Simulation summary

When orthorhombic Au5Ag6Sn in Immm is calculated with r2SCAN meta-GGA, the formation energy per atom is -0.06 eV atom⁻¹.
We ran WC on the neutral V_{Mg} defect in cubic Ba2MgSeO6 in Fm-3m (40-atom supercell) (remark: doubtful: the moment doesn't fit the electron count, so bands are partly filled on this k-mesh) and found that its M_tot per cell is 0.659 Bohr magnetons and its maximum site-projected spin moment is 0.042 Bohr magnetons.
We ran r²SCAN+SOC on purple plague (AuAl2) in Fm-3m and found that its DOS near E_F (about ±0.2 eV) is 0.283 states/eV per atom and its mean Fermi speed is 10.59 10⁵ m/s.
When the (1 0 1) face of tetragonal Ca3MgAg2 in P4/mmm (10.4-Å-thick slab) is calculated with r2SCAN meta-GGA, the surface energy γ is 0.77 J/m2.
We ran PBEsol+D3 on a neutral O vacancy (site 4 of 5) in KMgH9C2O10 in P-1 (46-atom cell) and found that its calculated largest energy gap near the Fermi level is 3.495 eV and its calculated gap between the highest occupied and lowest unoccupied levels is 3.495 eV.
When PdPt2Sb2 in R-3m is calculated with DFT (PBEsol), the C33 is 222.9 GPa, the C44 is 50.47 GPa, the ν_VRH is 0.400, the speed of sound (longitudinal, polycrystalline) is 3.835 km/s, the transverse acoustic velocity v_T in polycrystalline form is 1.563 km/s and the Θ_D (elastic) is 195.6 K.
When tetragonal Zr4PdAu in P4/mmm is calculated with r2SCAN meta-GGA, the DOS near E_F (about ±0.2 eV) is 0.533 states/eV per atom.
We ran r2SCAN meta-GGA on orthorhombic CuInHfO4 in Pmc21 and found that its DOS near E_F (about ±0.4 eV) is 0.200 states/eV per atom.
When the (100) surface of Nb6VPd in I4/mmm (11.4 Å film) is calculated with HSE06 hybrid DFT (remark: doubtful: it includes the strain energy of another functional's geometry), the surface energy γ is 2.32 J/m2.
We ran r²SCAN+D3(BJ)-ATM on the (1 0 0) face of tetragonal ZrTiZnGa in I-4m2 (6.2-Å-thick slab) and found that its DOS near E_F (about ±0.2 eV) is 0.993 states/eV per atom.
When monoclinic Rb2TeBrCl3I2 in Cm is calculated with r2SCAN meta-GGA, the formation energy per atom is -1.30 eV atom⁻¹.
When the Cu_{Mn} defect in tetragonal Ag2MnI4 in P-42m (sublattice concentration 1/4) is calculated with optPBE-vdW (remark: doubtful), the M_tot per cell is 14 Bohr magnetons.